First-principles data

Calculations on PbSi2Ge3 (space group P3m1) with PBE yield an energy of formation of 0.2 eV per atom.
With PET-OMat-S (machine-learned potential), we obtain for B4NPAs2 (space group Pmm2) (remark: doubtful: it includes the strain energy of another functional's geometry) an energy of formation of 0.3 eV per atom.